Calculated properties

Q: What does hybrid DFT (HSE06) give for the (101) facet of tetragonal Zr4AlAs (space group P4/mcc) (4.2 Å film)?
A: The density of states within about 0.2 eV of the Fermi level is 0.834 states/eV per atom.

Task: estimate the DFT (r2SCAN) result for the (0001) facet of trigonal Ru2IrO6 (space group P-3m1) (8.2 Å film).
Answer: density of states within about 0.2 eV of the Fermi level 0.242 states/eV per atom

Q: What does hybrid DFT (HSE06) give for a thin film exposing the (010) face of MgIn3Sn2 (about 14 Å thick (on the ordered crystal's own axes), with Sb for the outermost Sn) (remark: doubtful)?
A: The density of states within about 0.2 eV of the Fermi level is 0.315 states/eV per atom.

Q: What does BEEF-vdW give for the (100) facet of tetragonal WCoPt2 (space group I4/mmm) (3.8 Å film)?
A: The density of states within about 0.2 eV of the Fermi level is 0.940 states/eV per atom, the spin polarisation near the Fermi level is -25.28 % and the largest spin moment on one atom is 1.738 μB.

Task: estimate the r2SCAN+rVV10 result for the (010) surface of LaCrOSe2 (space group C2/m) (3.9 Å film).
Answer: density of states within about 0.2 eV of the Fermi level 0.193 states/eV per atom, spin polarisation near the Fermi level 100 % and largest spin moment on one atom 2.843 μB

Q: What does DFT (r2SCAN) give for the (010) surface of In2Te (space group C2/m) (10.9 Å film)?
A: The density of states within about 0.2 eV of the Fermi level is 0.321 states/eV per atom.

Q: What does DFT-PBEsol give for the (101) facet of tetragonal La4PdZn (space group P4/mcc) (4.7 Å film)?
A: The density of states within about 0.2 eV of the Fermi level is 1.455 states/eV per atom.

Task: estimate the DFT (LDA) result for the (110) facet of cubic HfAuCuZn (space group F-43m) (8.9 Å film).
Answer: density of states within about 0.2 eV of the Fermi level 0.548 states/eV per atom

Q: What does MS1 give for the (100) facet of tetragonal LaRh2SbAs (space group P4/nmm) (4.4 Å film)?
A: The density of states within about 0.2 eV of the Fermi level is 0.493 states/eV per atom.

Q: What does DFT (LDA) give for the (001) facet of tetragonal VIr2 (space group I4_1/amd) (11.5 Å film)?
A: The density of states within about 0.2 eV of the Fermi level is 1.109 states/eV per atom and the largest spin moment on one atom is 0.001 μB.

Q: What does SCAN+rVV10 give for the (101) facet of tetragonal MoCu (space group P4/mmm) (8.7 Å film)?
A: The density of states within about 0.2 eV of the Fermi level is 0.709 states/eV per atom.

Task: estimate the HSE12 result for orthorhombic PtTe5 (space group Cmmm).
Answer: density of states within about 0.2 eV of the Fermi level 0.217 states/eV per atom